DFT results

## orthorhombic cobaltous chromate (space group Pnma, orthorhombic)
r2SCAN+U results
B_0: 36 GPa

## cubic radium lead chloride RaPb3Cl8 (space group Pm-3m, cubic)
HSE06 results
calculated energy gap: 4.28 eV

## hexagonal nickel zirconium antimonide Ni2ZrSb (space group P6_3/mmc, hexagonal)
r²SCAN results
enthalpy of formation: -0.59 eV/atom

## La2(HPO3)3 (space group Pnma)
HSE06 results
calculated energy gap: 7.29 eV

## hexagonal Pd-Cu-Sn compound PdCu6Sn (space group P-6m2, hexagonal)
r²SCAN results
PDOS(E_F) of palladium 4d orbitals per eV per atom of Pd: 0.25
PDOS(E_F) of copper 3d orbitals per eV per atom of Cu: 0.087
PDOS(E_F) of tin 5s orbitals per eV per atom of Sn: 0.070
PDOS(E_F) of tin 5p orbitals per eV per atom of Sn: 0.40

## orthorhombic CdGaON (space group Pca2_1, orthorhombic)
r²SCAN results
slope of E_g versus pressure: 19.0 meV/GPa
calculated volume deformation potential of the band gap a_V: -2.82 eV
calculated derivative of the smallest direct gap with respect to ln V: -2.82 eV
bulk modulus: 148 GPa

## triclinic C13H11Cl2CuN3OS (space group P-1, triclinic)
r2SCAN+rVV10 shifted to the HSE06 gap results
refractive index at 589 nm nearly normal to the bc plane: 1.75
index of refraction at 589 nm along a principal axis tilted 33° from b: 2.01
refractive index at 589 nm at 51° to the c axis: 2.08

## tetragonal Ba-Sr-Zn compound Ba2SrZn3 (space group P4/mmm, tetragonal)
r²SCAN results
minimum strontium–zinc bond distance d_min: 3.38 Å
minimum barium–zinc bond distance d_min: 3.51 Å

## monoclinic sodium tin arsenide Na5SnAs3 (space group P2_1/c, monoclinic)
r²SCAN results
occupied As 4p band centre relative to the VBM: -1.42 eV

## PdPtAg2 (space group R3m)
r²SCAN results
average interband dielectric loss factor ε″ over the 800–2500 nm band: 22

## monoclinic TlInCr2O8·2H2O (space group C2/m, monoclinic)
r²SCAN results
electron effective mass along b: 5.3 m₀
conduction-band effective mass at 2° from the a axis: 8.0 m₀
m_e* (2° from c*): 11 m₀

## orthorhombic cesium scandium neptunium selenide CsScNpSe5 (space group Cmcm, orthorhombic)
HSE06 results
calculated energy gap: 1.14 eV

## triclinic vanadium(V) chloride (space group P-1, triclinic)
r2SCAN+rVV10 shifted to the HSE06 gap results
refractive index at 589 nm at 47° to the c axis: 3.05
refractive index at 589 nm at 51° to the c axis: 3.26
index of refraction at 589 nm along a principal axis tilted 33° from b: 3.97

## tetragonal barium holmium manganese oxide Ba5Ho8Mn4O21 (space group I4/m, tetragonal)
HSE06 results
remark: 4f levels left out
calculated energy gap: 3.34 eV

## orthorhombic Nb-Rh-Ga compound NbRh4Ga3 (space group Pmma, orthorhombic)
r²SCAN results
enthalpy of formation: -0.66 eV/atom

## TiMn4Co10Ga5 (space group R-3m)
r²SCAN results
logarithmic volume derivative of the magnetic moment: 1.05
bulk modulus: 184 GPa